First-principles data

When SrCu2RhN3 (Pm) is calculated with r2SCAN, the ρ_calc is 5.15 g/cm^3, the formation energy with respect to competing phases is 159 meV per atom, the cohesive energy of the solid is 4.33 eV per atom and the density of states at the Fermi energy is 0.25 per eV per atom.
When Fe4Ga2O9 (C2/m) is calculated with r2SCAN+U, the site magnetic moment (max.) is 3.99 Bohr magnetons, the magnetisation μ0M is 0.00 T and the energy of the lowest non-ferromagnetic order relative to the ferromagnetic state is -135.1 meV per magnetic atom.